Computed values

| Formula | Space group | Theory | Result |
|---|---|---|---|
| ScMgIrPd | P4mm, #99 | r2SCAN | Sc 3d orbital occupancy per atom 1.9; occupied Sc 3d band centre relative to E_F -2.78 eV; Ir 5d orbital occupancy per atom 8.3; occupied Ir 5d band centre relative to E_F -2.81 eV; Pd 4d orbital occupancy per atom 9.5; occupied Pd 4d band centre relative to E_F -3.54 eV |
| Hf6NiRu5 | Immm, #71 | r2SCAN | minimum hafnium–nickel bond distance d_min 2.78 Å; minimum hafnium–ruthenium bond distance d_min 2.79 Å |